Relaxed structures from a DFT study of the reaction Ga(C2H5)3(g) + NH2* → NH(Ga(C2H5)2)* + C2H6(g) (exchange with a surface group; the two bonds swap partners) at a surface Al atom on otherwise clean AlN(10-10)

They can include metastable forms and reference structures, such as a clean host or a free molecule. Learned potentials proposed many of the starting structures, and made any amorphous part.

A slab (Al48H19N49), relaxed in r2SCAN+rVV10 with the first 48 atoms held:
116
Lattice="12.4152 0 0 0 9.9456 0 0 0 27.5" pbc="T T F"
H 0 4.48 6
H 3.104 4.48 6
H 6.208 4.48 6
H 9.311 4.48 6
H 0 9.453 6
H 3.104 9.453 6
H 6.208 9.453 6
H 9.311 9.453 6
H 0 2.213 6.542
H 3.104 2.213 6.542
H 6.208 2.213 6.542
H 9.311 2.213 6.542
H 0 7.186 6.542
H 3.104 7.186 6.542
H 6.208 7.186 6.542
H 9.311 7.186 6.542
Al 0 0 7.501
Al 3.104 0 7.501
Al 6.208 0 7.501
Al 9.311 0 7.501
N 0 1.898 7.501
N 3.104 1.898 7.501
N 6.208 1.898 7.501
N 9.311 1.898 7.501
Al 0 4.973 7.501
Al 3.104 4.973 7.501
Al 6.208 4.973 7.501
Al 9.311 4.973 7.501
N 0 6.871 7.501
N 3.104 6.871 7.501
N 6.208 6.871 7.501
N 9.311 6.871 7.501
Al 1.552 2.486 8.397
Al 4.656 2.486 8.397
Al 7.76 2.486 8.397
Al 10.863 2.486 8.397
N 1.552 4.385 8.397
N 4.656 4.385 8.397
N 7.76 4.385 8.397
N 10.863 4.385 8.397
Al 1.552 7.459 8.397
Al 4.656 7.459 8.397
Al 7.76 7.459 8.397
Al 10.863 7.459 8.397
N 1.552 9.357 8.397
N 4.656 9.357 8.397
N 7.76 9.357 8.397
N 10.863 9.357 8.397
N 1.557 1.882 10.179
N 4.656 1.874 10.166
N 7.754 1.882 10.179
N 10.863 1.879 10.185
Al 1.552 4.932 10.196
Al 4.656 4.941 10.185
Al 7.76 4.932 10.196
Al 10.863 4.934 10.201
N 1.552 6.843 10.178
N 4.656 6.849 10.178
N 7.759 6.843 10.179
N 10.863 6.846 10.18
Al 1.551 9.918 10.195
Al 4.656 9.916 10.193
Al 7.76 9.918 10.195
Al 10.863 9.913 10.198
Al 0 7.455 11.047
Al 3.101 7.461 11.036
Al 6.211 7.461 11.036
Al 9.312 7.455 11.047
Al 0.007 2.48 11.056
Al 3.122 2.468 11.068
Al 6.189 2.468 11.068
Al 9.304 2.479 11.056
N 0.004 4.366 11.095
N 3.118 4.364 11.089
N 6.194 4.364 11.089
N 9.308 4.366 11.095
N 0.001 9.34 11.088
N 3.103 9.339 11.081
N 6.209 9.339 11.082
N 9.311 9.34 11.088
N 0.008 1.858 12.896
N 3.122 1.874 12.862
N 6.189 1.874 12.864
N 9.303 1.858 12.896
Al 3.065 4.919 12.908
Al 6.246 4.919 12.908
N 0.004 6.822 12.883
N 3.109 6.816 12.88
N 6.203 6.816 12.879
N 9.308 6.822 12.883
Al 3.098 9.929 12.948
Al 6.213 9.929 12.948
Al 0.003 4.918 12.97
Al 9.309 4.919 12.969
Al 0.001 9.902 12.962
Al 9.31 9.902 12.961
Al 1.582 2.575 13.55
Al 7.73 2.576 13.548
Al 10.863 2.591 13.533
Al 1.555 7.571 13.52
Al 4.656 7.605 13.476
Al 7.757 7.571 13.519
Al 10.863 7.563 13.524
N 1.561 4.337 13.739
N 4.656 4.335 13.732
N 7.751 4.338 13.739
N 10.863 4.341 13.736
N 1.557 9.317 13.72
N 4.655 9.337 13.703
N 7.755 9.317 13.72
N 10.863 9.312 13.725
Al 4.655 2.416 13.843
H 4.655 4.623 14.712
N 4.646 2.01 15.591
H 4.646 1.055 15.915
H 4.658 2.642 16.375

A slab (Al48C6GaH34N49), relaxed in r2SCAN+rVV10 with the first 48 atoms held:
138
Lattice="12.4152 0 0 0 9.9456 0 0 0 27.5" pbc="T T F"
H 0 4.48 6
H 3.104 4.48 6
H 6.208 4.48 6
H 9.311 4.48 6
H 0 9.453 6
H 3.104 9.453 6
H 6.208 9.453 6
H 9.311 9.453 6
H 0 2.213 6.542
H 3.104 2.213 6.542
H 6.208 2.213 6.542
H 9.311 2.213 6.542
H 0 7.186 6.542
H 3.104 7.186 6.542
H 6.208 7.186 6.542
H 9.311 7.186 6.542
Al 0 0 7.501
Al 3.104 0 7.501
Al 6.208 0 7.501
Al 9.311 0 7.501
N 0 1.898 7.501
N 3.104 1.898 7.501
N 6.208 1.898 7.501
N 9.311 1.898 7.501
Al 0 4.973 7.501
Al 3.104 4.973 7.501
Al 6.208 4.973 7.501
Al 9.311 4.973 7.501
N 0 6.871 7.501
N 3.104 6.871 7.501
N 6.208 6.871 7.501
N 9.311 6.871 7.501
Al 1.552 2.486 8.397
Al 4.656 2.486 8.397
Al 7.76 2.486 8.397
Al 10.863 2.486 8.397
N 1.552 4.385 8.397
N 4.656 4.385 8.397
N 7.76 4.385 8.397
N 10.863 4.385 8.397
Al 1.552 7.459 8.397
Al 4.656 7.459 8.397
Al 7.76 7.459 8.397
Al 10.863 7.459 8.397
N 1.552 9.357 8.397
N 4.656 9.357 8.397
N 7.76 9.357 8.397
N 10.863 9.357 8.397
N 1.556 1.883 10.182
N 4.661 1.877 10.174
N 7.752 1.881 10.18
N 10.857 1.879 10.182
Al 1.552 4.932 10.196
Al 4.657 4.939 10.184
Al 7.761 4.929 10.196
Al 10.863 4.933 10.199
N 1.554 6.843 10.18
N 4.654 6.848 10.177
N 7.758 6.843 10.178
N 10.866 6.846 10.178
Al 1.548 9.918 10.193
Al 4.657 9.92 10.189
Al 7.763 9.921 10.193
Al 10.861 9.916 10.197
Al 12.409 2.48 11.05
Al -0.001 7.455 11.046
Al 3.103 7.458 11.036
Al 6.21 7.46 11.035
Al 9.312 7.457 11.045
Al 3.124 2.472 11.062
Al 6.205 2.468 11.093
Al 9.295 2.478 11.074
N 0.007 4.366 11.095
N 3.118 4.366 11.096
N 6.19 4.362 11.084
N 9.312 4.365 11.083
N 0.001 9.34 11.089
N 3.103 9.338 11.078
N 6.206 9.34 11.076
N 9.311 9.34 11.083
N 3.115 1.875 12.87
N 6.209 1.881 12.897
N 9.3 1.86 12.892
N 12.409 1.856 12.888
Al 3.07 4.921 12.915
Al 6.256 4.914 12.896
N 0.008 6.824 12.884
N 3.111 6.819 12.889
N 6.189 6.815 12.875
N 9.316 6.823 12.871
Al 3.093 9.923 12.928
Al 6.222 9.927 12.926
Al 9.308 4.919 12.951
Al 12.413 4.921 12.969
Al 9.308 9.906 12.955
Al 12.41 9.902 12.961
Al 1.556 2.583 13.509
Al 10.847 2.587 13.546
Al 7.757 7.544 13.52
Al 1.554 7.576 13.522
Al 4.658 7.609 13.483
Al 10.861 7.562 13.521
Al 7.765 2.561 13.713
N 1.562 4.337 13.745
N 4.659 4.316 13.748
N 10.863 4.343 13.73
N 7.756 4.366 13.707
N 1.559 9.324 13.724
N 4.654 9.349 13.702
N 7.752 9.293 13.702
N 10.862 9.311 13.727
Al 4.664 2.413 13.798
H 4.683 4.634 14.719
H 7.378 1.117 15.147
H 4.336 0.809 15.48
N 4.566 1.802 15.602
H 7.36 2.972 15.604
C 7.661 1.937 15.825
H 9.79 2.508 15.905
H 3.778 2.214 16.098
H 5.841 8.65 16.131
H 9.453 0.795 16.217
C 9.077 1.807 16.374
H 6.124 4.812 16.507
H 4.407 4.489 16.807
H 7.439 8.846 16.817
Ga 6.039 1.72 17.092
C 6.386 8.714 17.08
C 5.382 4.618 17.293
H 9.134 2.023 17.444
H 6.291 7.749 17.59
H 5.308 5.531 17.891
C 5.872 9.877 17.928
C 5.75 3.391 18.13
H 4.819 9.719 18.19
H 6.671 3.597 18.688
H 4.982 3.219 18.891
H 6.406 9.906 18.884

A slab (Al48C6GaH34N49), relaxed in r2SCAN+rVV10 with the first 48 atoms held:
138
Lattice="12.4152 0 0 0 9.9456 0 0 0 27.5" pbc="T T F"
H 0 4.48 6
H 3.104 4.48 6
H 6.208 4.48 6
H 9.311 4.48 6
H 0 9.453 6
H 3.104 9.453 6
H 6.208 9.453 6
H 9.311 9.453 6
H 0 2.213 6.542
H 3.104 2.213 6.542
H 6.208 2.213 6.542
H 9.311 2.213 6.542
H 0 7.186 6.542
H 3.104 7.186 6.542
H 6.208 7.186 6.542
H 9.311 7.186 6.542
Al 0 0 7.501
Al 3.104 0 7.501
Al 6.208 0 7.501
Al 9.311 0 7.501
N 0 1.898 7.501
N 3.104 1.898 7.501
N 6.208 1.898 7.501
N 9.311 1.898 7.501
Al 0 4.973 7.501
Al 3.104 4.973 7.501
Al 6.208 4.973 7.501
Al 9.311 4.973 7.501
N 0 6.871 7.501
N 3.104 6.871 7.501
N 6.208 6.871 7.501
N 9.311 6.871 7.501
Al 1.552 2.486 8.397
Al 4.656 2.486 8.397
Al 7.76 2.486 8.397
Al 10.863 2.486 8.397
N 1.552 4.385 8.397
N 4.656 4.385 8.397
N 7.76 4.385 8.397
N 10.863 4.385 8.397
Al 1.552 7.459 8.397
Al 4.656 7.459 8.397
Al 7.76 7.459 8.397
Al 10.863 7.459 8.397
N 1.552 9.357 8.397
N 4.656 9.357 8.397
N 7.76 9.357 8.397
N 10.863 9.357 8.397
N 1.559 1.881 10.18
N 4.649 1.877 10.175
N 7.755 1.883 10.181
N 10.868 1.879 10.181
Al 1.551 4.929 10.196
Al 4.655 4.94 10.184
Al 7.76 4.933 10.196
Al 10.863 4.934 10.198
N 1.554 6.843 10.178
N 4.657 6.849 10.177
N 7.758 6.844 10.18
N 10.861 6.846 10.178
Al 1.549 9.921 10.193
Al 4.654 9.92 10.19
Al 7.763 9.918 10.193
Al 10.866 9.915 10.197
Al 9.317 2.48 11.048
Al -0.001 7.456 11.044
Al 3.102 7.461 11.036
Al 6.209 7.459 11.037
Al 9.312 7.455 11.047
Al 0.014 2.477 11.071
Al 3.106 2.467 11.093
Al 6.188 2.472 11.06
N 3.123 4.361 11.083
N 6.193 4.367 11.097
N 9.305 4.366 11.096
N 12.414 4.364 11.081
N 0.001 9.34 11.085
N 3.105 9.342 11.079
N 6.208 9.339 11.08
N 9.31 9.339 11.088
N 0.008 1.856 12.889
N 3.099 1.881 12.901
N 6.196 1.876 12.867
N 9.316 1.855 12.885
Al 0.002 4.919 12.948
Al 3.059 4.918 12.893
Al 6.244 4.924 12.916
N 3.122 6.816 12.874
N 6.202 6.82 12.889
N 9.304 6.823 12.885
N 12.41 6.822 12.87
Al 3.09 9.925 12.935
Al 6.217 9.924 12.933
Al 9.315 4.92 12.971
Al 0.003 9.902 12.96
Al 9.317 9.901 12.96
Al 7.755 2.582 13.509
Al 10.876 2.585 13.542
Al 1.553 7.541 13.519
Al 4.654 7.608 13.485
Al 7.758 7.576 13.524
Al 10.865 7.561 13.523
Al 1.54 2.564 13.696
N 4.653 4.324 13.75
N 7.751 4.336 13.744
N 10.866 4.34 13.732
N 1.557 4.366 13.697
N 1.559 9.289 13.711
N 4.657 9.346 13.707
N 7.754 9.325 13.723
N 10.864 9.309 13.726
Al 4.65 2.422 13.791
H 4.629 4.629 14.725
H 1.909 1.2 15.164
H 4.813 0.814 15.5
N 4.725 1.832 15.587
H 1.564 3.035 15.556
H 11.848 1.428 15.808
C 1.578 1.978 15.875
H 5.57 2.142 16.064
C 0.26 1.578 16.522
H 5.65 4.312 16.746
H 3.134 4.693 16.693
H 4.191 9.085 16.83
H 2.446 9.148 16.941
H 0.36 0.628 17.05
Ga 3.265 2.163 17.034
H 12.351 2.329 17.244
C 3.593 4.079 17.482
C 3.364 9.223 17.533
C 5.064 4.466 17.66
H 5.195 5.517 17.938
H 3.383 8.369 18.219
C 3.459 0.621 18.264
H 5.546 3.87 18.44
H 3.042 4.327 18.395
H 4.402 0.684 18.816
H 2.67 0.688 19.02

A slab (Al48C6GaH34N49), relaxed in r2SCAN+rVV10 with the first 48 atoms held:
138
Lattice="12.4152 0 0 0 9.9456 0 0 0 27.5" pbc="T T F"
H 0 4.48 6
H 3.104 4.48 6
H 6.208 4.48 6
H 9.311 4.48 6
H 0 9.453 6
H 3.104 9.453 6
H 6.208 9.453 6
H 9.311 9.453 6
H 0 2.213 6.542
H 3.104 2.213 6.542
H 6.208 2.213 6.542
H 9.311 2.213 6.542
H 0 7.186 6.542
H 3.104 7.186 6.542
H 6.208 7.186 6.542
H 9.311 7.186 6.542
Al 0 0 7.501
Al 3.104 0 7.501
Al 6.208 0 7.501
Al 9.311 0 7.501
N 0 1.898 7.501
N 3.104 1.898 7.501
N 6.208 1.898 7.501
N 9.311 1.898 7.501
Al 0 4.973 7.501
Al 3.104 4.973 7.501
Al 6.208 4.973 7.501
Al 9.311 4.973 7.501
N 0 6.871 7.501
N 3.104 6.871 7.501
N 6.208 6.871 7.501
N 9.311 6.871 7.501
Al 1.552 2.486 8.397
Al 4.656 2.486 8.397
Al 7.76 2.486 8.397
Al 10.863 2.486 8.397
N 1.552 4.385 8.397
N 4.656 4.385 8.397
N 7.76 4.385 8.397
N 10.863 4.385 8.397
Al 1.552 7.459 8.397
Al 4.656 7.459 8.397
Al 7.76 7.459 8.397
Al 10.863 7.459 8.397
N 1.552 9.357 8.397
N 4.656 9.357 8.397
N 7.76 9.357 8.397
N 10.863 9.357 8.397
N 1.559 1.88 10.18
N 4.649 1.877 10.175
N 7.754 1.882 10.181
N 10.869 1.878 10.181
Al 1.551 4.929 10.196
Al 4.655 4.94 10.183
Al 7.76 4.933 10.196
Al 10.863 4.934 10.198
N 1.554 6.843 10.178
N 4.658 6.849 10.177
N 7.758 6.844 10.18
N 10.861 6.847 10.178
Al 1.55 9.921 10.194
Al 4.654 9.92 10.191
Al 7.762 9.917 10.194
Al 10.865 9.915 10.197
Al 9.315 2.48 11.047
Al -0.001 7.456 11.044
Al 3.102 7.462 11.036
Al 6.209 7.46 11.037
Al 9.312 7.454 11.047
Al 0.015 2.477 11.07
Al 3.106 2.468 11.093
Al 6.188 2.472 11.06
N 3.122 4.361 11.081
N 6.194 4.366 11.095
N 9.306 4.366 11.096
N 12.414 4.364 11.082
N 0.001 9.34 11.086
N 3.105 9.342 11.08
N 6.207 9.34 11.082
N 9.31 9.339 11.088
N 0.009 1.856 12.891
N 3.1 1.88 12.903
N 6.196 1.875 12.868
N 9.315 1.854 12.883
Al 0.004 4.919 12.948
Al 3.059 4.918 12.891
Al 6.246 4.925 12.913
N 3.121 6.817 12.873
N 6.202 6.821 12.888
N 9.304 6.823 12.886
N 12.41 6.822 12.871
Al 3.09 9.925 12.937
Al 6.215 9.924 12.939
Al 9.315 4.921 12.971
Al 0.004 9.902 12.96
Al 9.316 9.9 12.96
Al 7.754 2.583 13.509
Al 10.874 2.586 13.533
Al 1.554 7.543 13.519
Al 4.653 7.607 13.486
Al 7.758 7.576 13.525
Al 10.865 7.561 13.523
Al 1.542 2.566 13.695
N 4.655 4.327 13.737
N 7.751 4.336 13.743
N 10.867 4.339 13.733
N 1.558 4.364 13.698
N 1.559 9.291 13.712
N 4.654 9.345 13.713
N 7.754 9.324 13.724
N 10.864 9.309 13.727
Al 4.652 2.426 13.79
H 4.628 4.63 14.713
H 1.938 1.28 15.158
H 4.762 0.865 15.579
N 4.716 1.887 15.601
H 1.288 3.007 15.584
H 11.983 1.02 15.908
C 1.553 1.988 15.919
H 5.569 2.186 16.071
H 3.115 4.877 16.284
C 0.364 1.321 16.603
H 5.65 4.511 16.592
Ga 3.248 2.412 16.985
H 0.678 0.408 17.112
C 3.53 4.38 17.172
H 12.344 1.984 17.353
C 4.982 4.802 17.413
H 5.099 5.885 17.54
H 2.911 4.731 18.006
H 3.367 0.172 18.214
H 5.387 4.335 18.314
C 3.573 1.204 18.522
H 4.637 1.231 18.782
H 1.662 1.512 19.532
C 2.732 1.562 19.75
H 2.938 2.58 20.092
H 2.918 0.894 20.597

A slab (Al48C4GaH28N49), relaxed in r2SCAN+rVV10 with the first 48 atoms held:
130
Lattice="12.4152 0 0 0 9.9456 0 0 0 27.5" pbc="T T F"
H 0 4.48 6
H 3.104 4.48 6
H 6.208 4.48 6
H 9.311 4.48 6
H 0 9.453 6
H 3.104 9.453 6
H 6.208 9.453 6
H 9.311 9.453 6
H 0 2.213 6.542
H 3.104 2.213 6.542
H 6.208 2.213 6.542
H 9.311 2.213 6.542
H 0 7.186 6.542
H 3.104 7.186 6.542
H 6.208 7.186 6.542
H 9.311 7.186 6.542
Al 0 0 7.501
Al 3.104 0 7.501
Al 6.208 0 7.501
Al 9.311 0 7.501
N 0 1.898 7.501
N 3.104 1.898 7.501
N 6.208 1.898 7.501
N 9.311 1.898 7.501
Al 0 4.973 7.501
Al 3.104 4.973 7.501
Al 6.208 4.973 7.501
Al 9.311 4.973 7.501
N 0 6.871 7.501
N 3.104 6.871 7.501
N 6.208 6.871 7.501
N 9.311 6.871 7.501
Al 1.552 2.486 8.397
Al 4.656 2.486 8.397
Al 7.76 2.486 8.397
Al 10.863 2.486 8.397
N 1.552 4.385 8.397
N 4.656 4.385 8.397
N 7.76 4.385 8.397
N 10.863 4.385 8.397
Al 1.552 7.459 8.397
Al 4.656 7.459 8.397
Al 7.76 7.459 8.397
Al 10.863 7.459 8.397
N 1.552 9.357 8.397
N 4.656 9.357 8.397
N 7.76 9.357 8.397
N 10.863 9.357 8.397
N 1.549 1.88 10.171
N 4.657 1.881 10.166
N 7.742 1.878 10.186
N 10.851 1.88 10.189
Al 1.549 4.939 10.194
Al 4.658 4.943 10.184
Al 7.758 4.927 10.198
Al 10.859 4.927 10.202
N 4.656 6.848 10.173
N 7.757 6.843 10.181
N 10.869 6.842 10.175
N 1.561 6.851 10.184
Al 1.561 9.916 10.202
Al 4.652 9.927 10.183
Al 7.764 9.919 10.187
Al 10.871 9.917 10.194
Al 3.114 2.482 11.043
Al 9.317 7.449 11.039
Al 0.003 7.454 11.044
Al 3.117 7.461 11.049
Al 6.202 7.451 11.041
Al 6.188 2.474 11.101
Al 9.283 2.472 11.083
Al 12.412 2.477 11.051
N 0.003 4.365 11.093
N 3.115 4.379 11.088
N 6.191 4.366 11.091
N 9.304 4.357 11.094
N 0.009 9.34 11.093
N 3.122 9.34 11.107
N 6.198 9.336 11.061
N 9.32 9.336 11.07
N 3.087 1.88 12.812
N 9.274 1.85 12.92
N 6.156 1.884 12.904
N 12.41 1.853 12.892
Al 3.062 4.945 12.905
Al 6.249 4.906 12.912
N 0.013 6.822 12.881
N 3.13 6.849 12.898
N 6.186 6.809 12.874
N 9.33 6.792 12.864
Al 6.238 9.934 12.871
Al 9.325 9.891 12.933
Al 3.115 0.003 12.962
Al 9.299 4.889 12.969
Al 12.411 4.917 12.967
Al 0.01 9.9 12.969
Al 1.564 2.588 13.517
Al 10.845 2.577 13.535
Al 7.769 7.51 13.48
Al 1.558 7.577 13.515
Al 10.866 7.55 13.517
Al 4.678 7.577 13.597
N 7.761 9.25 13.621
Al 7.703 2.534 13.731
N 1.561 4.347 13.732
N 10.863 4.329 13.736
N 4.644 4.36 13.729
N 1.577 9.323 13.74
N 10.868 9.3 13.722
Al 4.567 2.458 13.831
N 7.745 4.333 13.753
N 4.717 9.365 13.783
H 4.633 4.598 14.723
H 7.683 0.869 14.921
N 4.27 1.922 15.542
H 6.752 2.356 15.637
H 5.468 7.085 15.557
Ga 5.249 0.326 15.681
C 7.092 1.309 15.742
H 3.694 7.491 15.658
H 3.315 1.896 15.889
C 4.639 7.411 16.222
H 4.501 6.559 16.896
C 4.97 8.727 16.916
C 7.881 1.161 17.039
H 8.244 0.136 17.142
H 8.751 1.823 17.097
H 5.864 8.594 17.531
H 4.156 8.972 17.603
H 7.252 1.378 17.906
